Calculated properties

compound; symmetry; case; theory; remark; result
w-AlN with 12.5% Hf and 4.17% compensating vacancies on the cation sublattice; -; zero pressure, single Al40Hf6N48 SQS realization, uniform (no nucleation or domain walls) switching through the layered hexagonal structure; r²SCAN+rVV10; -; "mean anion shift relative to the cation sublattice 1.076 angstrom; effective charge of an anion over its travel -2.97 e"
initially bare monoclinic HfO2(-111), then modified (O replaced by 2 Br: 3.1 per nm²); -; recoil ejection of Br from the surface, kick along the outward normal to the Br atom, which has 1 Br-Hf bond to the surface and is outermost, 1.31 nm² cell at 0 K; HSE06 on r²SCAN geometries; not checked against measurements; vertical dissociation energy for removing a neutral bromine atom at fixed geometry 4.82 eV
rutile SnO2; P42/mnm; Si on Sn's site, neutral, 1e20 defects/cm³; HSE06 (partly with r²SCAN force constants) + T-matrix and Boltzmann transport; the same calculation in r2SCAN missed its lab check; "phonon thermal conductivity normal to the c-axis at 300 K 34.2 W/(m K); c-axis lattice thermal conductivity κL at 300 K 48.6 W/(m K)"
GeSi3; P-4m2, no. 115; iodine dopant on a germanium site, ordered alloy; r²SCAN; -; "nearest-neighbour I–Si distance, charge state +1 2.72 angstrom; I off-site displacement, q = +1 0.08 angstrom; nearest-neighbour I–Si distance, charge state 0 2.70 angstrom; I off-site displacement, q = 0 0.30 angstrom"
corundum (aluminum(III) oxide); -; hydrogen–oxygen defect pair (H_i–O_i), charge -1, C1 symmetry, local vibrational mode: the highest of 5, mainly a stretch of O-H; RPBE at r²SCAN's lattice; rough, as the stretch pulls hard on its neighbours; harmonic wavenumber for a supercell of 80 lattice sites with single-k-point sampling 2877 1/cm
atomic H adsorbed on bare zinc-blende ZnS(110); -; areal density of adsorbates: 0.82 nm⁻²; r²SCAN+rVV10; a bond of the surface opens; "net atoms-in-molecules (Bader) charge on the adsorbate -0.01 e; change in vacuum level on adsorption -0.21 eV; adsorbate spin magnetic moment from Hirshfeld partitioning (absolute value) 0.01 μB"
lead monotelluride; Fm-3m, no. 225; cleavage along the (100) plane, lead and tellurium in the top layer of each fracture surface, split between planes spaced 3.27 Å apart; r²SCAN; -; "normal traction Tn at rigid opening δ = 0.15 Å 2.50 GPa; normal traction Tn at rigid opening δ = 0.3 Å 3.61 GPa; normal traction Tn at rigid opening δ = 0.45 Å 3.93 GPa; normal traction Tn at rigid opening δ = 0.6 Å 3.84 GPa; normal traction Tn at rigid opening δ = 0.8 Å 3.40 GPa; normal traction Tn at rigid opening δ = 1.05 Å 2.71 GPa"
gaseous Mo(iPrCp); -; name: (isopropylcyclopentadienyl)molybdenum; B2GP-PLYP-D3(BJ)//ωB97X-D3(BJ); not checked against measurements; "adiabatic ionization potential with rearrangement of the cation 5.31 eV; EA_v 0.79 eV; adiabatic electron affinity (AEA) 0.95 eV; vertical photodetachment energy of the anion 1.05 eV"
cubic In2O3 (space group Ia-3) in which Ti replaces 3.12% of the In atoms (9.5×10²⁰ cm⁻³); -; uncharged dopants in a regular array, each next to 6 oxygen atoms, r2SCAN lattice as before doping, point symmetry 2 at the dopant, SOC ignored; TASK on r²SCAN geometries; "not checked against measurements; another form is close in energy, and other methods may prefer it"; "mean energy of the second-lowest Ti d level in the conduction band (above the valence band edge) 5.90 eV; bottom of the second-lowest Ti d level in the conduction band (above the valence band edge) 5.47 eV; top of the second-lowest Ti d level in the conduction band (above the valence band edge) 6.34 eV; filling of the second-lowest Ti d level in the conduction band 0.0 %; share on Ti of the second-lowest Ti d level in the conduction band 44 %"
monoclinic ZrO2; P21/c; interstitial N, charge -1, on the O site with 3 Zr at 2.05 to 2.16 Å; r²SCAN; -; "QTAIM charge of a single O atom 2.8 Å away from the defect centre -1.36 e; QTAIM charge of a single O atom 2.9 Å away from the defect centre -1.36 e; QTAIM charge of a single O atom 3.1 Å away from the defect centre -1.30 e; QTAIM charge of a single Zr atom 3.1 Å away from the defect centre 2.66 e; QTAIM charge of a single O atom 3.2 Å away from the defect centre -1.30 e; QTAIM charge of a single O atom 3.3 Å away from the defect centre -1.36 e"
Σ57 (871)[-111] symmetric tilt grain boundary in fcc Ir; -; -; GGA-PBEsol; the same calculation in r2SCAN missed its lab check; grain boundary energy per unit area 1.741 J/m^2
the gas-phase ion-pair formation e⁻ + PH2(NHtBu) → PH2⁻ + NHtBu⁺ (rearranged) + e⁻; -; -; CCSD(T)//ωB97X-D3(BJ); not checked against measurements; thermodynamic threshold energy at 0 K 6.86 eV
amorphous In-Ga-Zn oxide (In:Ga:Zn = 4:2:3); -; "Zn atom (bonded to 5 O; 2.59 Å from the defect) at an O vacancy holding one H (charge -1; as H on metal; the missing O was bonded to 3 In and 1 Zn; nearest metals In at 1.9 Å, In at 2.2 Å, In at 2.2 Å, In at 2.4 Å and Zn at 2.9 Å)"; r²SCAN; "not checked against measurements; a learned potential made the glass; it may ionize in a larger cell; metals trap two of the electrons, and in HSE06 such forms are almost never as stable as charge +1; without the cell's charged background, about 0.2 eV higher per unit of positive charge; with the core hole its sign may differ"; "Zn 1s XPS binding energy shift (initial-state approximation) referenced to the mean of all Zn sites in the defect-free film -0.36 eV; initial-state contribution to the Zn 1s binding energy shift, referenced to the same atom with no defect present -0.06 eV"
organosilicate glass (SiCOH) with one methyl group to each Si (modelled as Si22C22O33H66); -; reaction Si-O + H2 → Si-H + H-O of one molecule with one Si-O bond, at one 1.63 Å bond picked for a low product, with the attacked Si bonded to 3 O and 1 C, and the leaving O to 2 Si at an angle of 135° to the bond; PBE0-D3(BJ) on r²SCAN+rVV10 geometries; "barely checked against measurements; the glass is a bond-switching model; probably about 0.2 eV too low, to judge by coupled cluster on molecules"; "transition-state energy relative to the gas-phase molecule and pristine glass 2.48 eV; reaction barrier measured from the molecule's most stable state beside the bond 2.26 eV"
the reaction SiH2Cl2* → SiHCl2* + H* on Ru(0001); -; -; harmonic transition-state theory on rev-vdW-DF2; "this method missed its lab check on barriers; it probably has a faster way to split; no saddle, as the path falls straight to the products; a reactant or product has no intact minimum"; log₁₀(k_−1/s⁻¹), reverse step, per site with θ = 1 for each reacting adsorbate, T = 300 °C -10.3
amorphous SiO2 bearing 4.1 OH groups per square nanometer; -; "C atom (in a molecule with no bond to the surface; bonded to H and 2 C; one of 4 alike) of intact adsorbed benzotriazole, adsorbed at an areal density of 0.69/nm²"; HSE06 ΔSCF on r²SCAN+rVV10 geometries; "not checked against measurements; one small patch, and a learned potential made the glass; the surface is metastable, as it has a lower form"; core-level C 1s binding-energy shift (relative to C bonded to H and 2 C in gaseous benzotriazole, 1.38 and 1.41 Å from its heavy neighbours) -0.59 eV
indium gallium zinc oxide; P2/m, no. 10; nitrogen–vacancy defect pair (N_O–Va_O), cation-ordered supercell, global-minimum configuration found per charge state; DD-r²SCAN; not checked against measurements; "lowest diagonal component of the elastic dipole tensor in its principal axes, for charge state -1 and a Fermi level at the valence band edge (positive if it swells the crystal) -7.3 eV; second-largest principal value of the elastic dipole tensor Pij at q = -1 with the Fermi level at the valence band edge (positive sign for expansion) -3.8 eV; highest principal component of the elastic dipole tensor, P_max (charge state -1, Fermi level at the valence band maximum, positive for expansion of the host) -2.7 eV"
the aqueous cleavage of the Si-N bond of Si(OH)-NH at a corner of the cage Si4(NH)6, whose other corners bear H (a cluster model of silicon nitride) by F⁻; -; 3 further explicit waters, etchant at 1 mol/L, associative path; B3LYP-D4/C-PCM; "this method missed its lab check; ωB97M-V's Si-N barriers are far below those from measured etch rates"; Gibbs energy change at 25 °C on going from the structure at the foot of the ωB97M-V barrier to the one at its top 51.1 kJ/mol
Lu3Ru2Ge3; Cmcm, no. 63; r2SCAN-optimized geometry with lattice parameters a < b < c; LAK + Boltzmann transport with a constant mean free path; not checked against measurements; "transverse orbital magnetoresistance Δρ/ρ at Bλ = 100 T nm (averaged over three axes) 1.5 %; transverse orbital magnetoresistance Δρ/ρ at Bλ = 1000 T nm (averaged over three axes) 38 %; ordinary (orbital) longitudinal magnetoresistance averaged over three axes at a field–mean-free-path product of 100 T nm 0.58 %; ordinary (orbital) longitudinal magnetoresistance averaged over three axes at a field–mean-free-path product of 1000 T nm 10 %"
trigonal yttrium oxide fluoride; -; sulfur dopant on an oxygen site; G0W0@r²SCAN + r²SCAN relaxation energies; "an unsure finite-size correction; the host's gap may be too narrow; not converged with the cell's size; not checked against measurements"; "(4+/6+) CTL above the VBM 1.58 eV; (2+/4+) CTL above the VBM 1.55 eV"
bare TiN(100) slab; -; "bis(ethylcyclopentadienyl)ruthenium adsorbed on a full inhibitor layer of butyltrihydroxysilane (bound by Si(nBu)(OH)3 → SiC4H11O3* + ½ H2; 5.6 per nm²), less one molecule per cell,, lateral cell area: 1.78 nm²"; transition-state theory on optB88-vdW//r²SCAN+rVV10; "not checked against measurements; with estimated vibrations"; "Arrhenius E_des for intact molecular desorption at 250 °C 0.75 eV; log10 of the molecular desorption rate constant in s⁻¹ at 150 °C 9.3; log10 of the molecular desorption rate constant in s⁻¹ at 250 °C 11.0; log10 of the molecular desorption rate constant in s⁻¹ at 350 °C 12.2"
the reaction SiBrI3* → SiI3* + Br* on Si-terminated C54-TiSi2(111); -; -; r²SCAN+rVV10//rev-vdW-DF2; not checked against measurements; surface reaction energy ΔE, each adsorbate in its own cell -1.05 eV
reaction [Fe(H2O)6]³⁺ + C6H5O⁻ ⇌ [Fe(C6H5O)(H2O)5]²⁺ + H2O in aqueous solution; -; ligand, in any protonation state: phenolate; ωB97M-V/SMD//B3LYP-D4 with no outer waters; "this method missed its lab check; the method's mean absolute error on like measurements is 8.1 log units; a ligand is largely a radical, so the oxidation state is only formal"; "common logarithm of the equilibrium binding constant at 25 °C 22.5; standard Gibbs free energy of reaction at 25 °C -128.5 kJ/mol"
Si-Ge bond oxidation by H2O2 + HF in water (SiGe, cluster model Si(GeH3)(OH)2-GeH3); -; 3 extra waters included explicitly, relative to the preassociated etchant at 1 M, multistep oxidation path; PBE0-D3(BJ)/SMD//B3LYP-D4; "this method missed its lab check; the change with temperature is unreliable; ωB97M-V's barriers for Ge and SiGe are far above those from measured etch rates"; log10 of the pseudo-first-order Eyring rate constant per bond in s⁻¹ at 80 °C and 1 mol/L preassociated etchant -0.3
gaseous Cr(OH)2; -; name: dihydroxochromium; ωB97M-V//ωB97X-D3(BJ); "not checked against measurements; spin-contaminated"; EA_v 0.49 eV
cyclo[C(CH3)CH2CH2CH2CH2]* → cyclo[C(CH3)CH2CH2CH2CH]* + H* on Rh(111); -; -; r²SCAN+rVV10//rev-vdW-DF2; "not checked against measurements; the slab's lower magnetic state isn't used"; surface reaction energy ΔE, each adsorbate in its own cell -0.59 eV
aluminium nitride; P6_3mc, no. 186; ordered alloy formed by replacing 1 out of every 8 Al atoms with Sn, wurtzite phase, neutral Al7SnN8 cell with P3m1 symmetry, sheared on the (10-10) plane in the [-12-10] direction, all other stresses relaxed to zero; r²SCAN; run without spin, though a magnetic state lies lower at the highest stress; "true shear stress τ at γ = 1.4% 0.62 GPa; true shear stress τ at γ = 2.4% 1.67 GPa; true shear stress τ at γ = 3.5% 2.76 GPa; true shear stress τ at γ = 7% 6.44 GPa; true shear stress τ at γ = 10.5% 9.93 GPa; true shear stress τ at γ = 14% 13.0 GPa"
clean tungsten (110) surface; -; "tetrakis(dimethylamido)hafnium adsorbed on a full inhibitor layer of iodoethane (bound by EtI → C2H4* + I* + ½ H2; 2.7 per nm²), lateral cell area: 1.48 nm²"; transition-state theory on r²SCAN+rVV10; "not checked against measurements; with estimated vibrations"; "Arrhenius E_des for intact molecular desorption at 250 °C 0.70 eV; log10 of the pre-exponential for desorption of the adsorbed molecule without reaction, in s⁻¹, at 250 °C 19.1; log10 of the molecular desorption rate constant in s⁻¹ at 150 °C 10.7; log10 of the molecular desorption rate constant in s⁻¹ at 250 °C 12.3"
host-network oxygen near the interface of a-In2O3 covered by a-HfO2; -; 3.2 Å into the amorphous HfO2 from interface 1, total charge +1, reaction: O-H → H on another O, sought towards the channel's middle; r²SCAN; "one path at one site in one model; not checked against measurements"; "forward activation energy 0.45 eV; ETS − EFS 0.88 eV; energy of the final state relative to the initial state -0.43 eV"
Zr(NMe2)4 adsorbed on hydroxylated hexagonal La2O3(0001), with 10.0 OH per nm²; -; molecular adsorption, coverage 0.83 nm⁻²; HSE06-D3//r²SCAN+rVV10; "not checked against measurements; one of several forms of this termination; the surface is metastable, as it has a lower form"; adsorption energy (negative if bound) -2.35 eV
the gas-phase reaction Hf(CH2Ph)Cl3 → HfCl3 + CH2Ph; -; -; a collision-limit estimate on r²SCAN-D4//PBE0-D3(BJ); not checked against measurements; "upper bound on log10(k∞/s⁻¹) at 200 °C -9.7; upper bound on log10(k∞/s⁻¹) at 300 °C -4.7; upper bound on log10(k∞/s⁻¹) at 400 °C -1.1"
the gas-phase ion-pair formation e⁻ + CuCl(NH3) → CuCl⁻ + NH3⁺ + e⁻; -; -; PBE0-D3(BJ)//ωB97X-D3(BJ); not checked against measurements; thermodynamic threshold energy at 0 K 10.40 eV